Calculated properties

LDA predicts that the (110) surface of Ru2Ir3Zn [P4/mmm] (7.6 Å film) has a work function of 5.0 eV.

HSE06 gives indium on the germanium site (In_{Ge}) (4-fold site) in GaNi4Sc2Ge3 [#115] (1 in 12) (remark: doubtful: it includes the strain energy of another functional's geometry) a substitution energy of 1.0 eV.

HSE06 gives a neutral missing indium atom (v_{In}) (site 1 of 4) in Al3In4P6As [#1] (28-atom cell) a calculated widest gap near the Fermi level of 0.317 eV and a calculated gap between filled and empty levels of 0.000 eV.

PBEsol predicts that a neutral lithium interstitial defect (Li_{i}) in SnSi3C2Ge2 [#42] (32-atom cell, from the pure elements) has a defect formation energy of -0.2 eV.

r2SCAN+D4 predicts that chlorine on the oxygen site (Cl_{O}) (6-fold site) in MgSr2BaSi2O8 [#164] (1 in 24) has a net spin moment of the cell of 1 μB and a largest spin moment on one atom of 0.086 μB.

MVS gives SnAu2SrSe3S [#1] (remark: doubtful) a mean electron mass of 0.40 electron masses.

r²SCAN gives the neutral fluorine self-interstitial (F_{i}) in Tl2PdNaF6 [#139] (30-atom cell) a density of states within about 0.4 eV of the Fermi level of 0.274 states/eV per atom.

SOGGA gives a neutral missing indium atom (v_{In}) (site 2 of 5) in In7CuLa2 [#99] (30-atom cell, from the pure elements) (remark: doubtful: it includes the strain energy of another functional's geometry) a defect formation energy of 0.1 eV.

r²SCAN gives a thin (100)-oriented layer of Hg5Mn2 (about 10 Å thick) a net moment of 1.2 μB per atom.

r2SCAN+D3(BJ)-ATM predicts that a neutral magnesium-on-lanthanum antisite defect (Mg_{La}) in MoLa2MgO6 [#148] (30-atom cell, from the pure elements) (remark: doubtful: it includes the strain energy of another functional's geometry) has a defect formation energy of 3.1 eV.

LDA predicts that the (100) surface of TiRh2Al [I4/mmm] (6.2 Å film) has a density of states within about 0.2 eV of the Fermi level of 0.949 states/eV per atom.

r²SCAN predicts that the WV8 (101) surface [#139] (5.7 Å film) has a density of states within about 0.2 eV of the Fermi level of 1.334 states/eV per atom.

HSE06 predicts that As substituting for In in chalcopyrite AgInSe2 [I-42d] (1 in 8) (remark: doubtful: it includes the strain energy of another functional's geometry) has a substitution energy of 2.5 eV.

HSE03 predicts that the Au6GeBi2 (0001) surface [#164] (5.8 Å film) has a calculated band gap of 0.0 eV.

LDA predicts that a neutral C interstitial in Zr2TiN [Immm] (36-atom cell, from the pure elements) (remark: doubtful: it includes the strain energy of another functional's geometry) has a defect formation energy of -2.0 eV.

r²SCAN gives the AlAuS2 (110) surface [#13] (6.3 Å film) an ionization potential of 6.8 eV.

r²SCAN gives a neutral Sr vacancy in SrGeN2 [P21/c] (32-atom cell, from the pure elements) a defect formation energy of 6.3 eV.

PBEsol predicts that MoNb2SiGe [#26] has a density of states within about 0.4 eV of the Fermi level of 0.640 states/eV per atom, a shear modulus (Hill average) of 115.7 GPa, a Young's modulus (Hill average) of 293.0 GPa, a highest zone-centre vibration of the computed cell of 417.4 cm⁻¹, an energy of mixing from Nb2MoSi2 and Nb2MoGe2 in the P4/mbm structure of 1.057 meV/atom and a Poisson's ratio (Hill average) of 0.266.

r²SCAN predicts that Mo2Hf2C3 [#12] has a shortest distance between two atoms of 2.103 Å.

r²SCAN predicts that a neutral palladium-on-gold antisite defect (Pd_{Au}) in BiSnAuPd [#156] (36-atom cell) has a density of states within about 0.4 eV of the Fermi level of 0.438 states/eV per atom.

HSE06 gives the Al4NP3 (11-20) surface [#160] (3.7 Å film) a calculated smallest direct gap of 3.134 eV.

HSE12s gives Ag5CdY3Sr6 [#26] (middle pair) (remark: doubtful: it includes the strain energy of another functional's geometry) an interaction energy of the pair (negative for attraction) of -0.015 eV.

HSE06 predicts that phosphorus on the selenium site (P_{Se}) (next to 2 Pt and 1 Te) in Pt2SSe2Te [#4] (25% P) has a calculated gap between filled and empty levels of 0.000 eV.

WC predicts that the Zr4YN4 (001) surface [#87] (9.1 Å film) has a work function of 2.0 eV.